Computed values

1. lithium phosphate (Li3PO4) in I4/mmm: PBEsol wavenumber of the lowest-lying optical phonon at the Brillouin zone centre (negative if imaginary) -522.0 cm⁻¹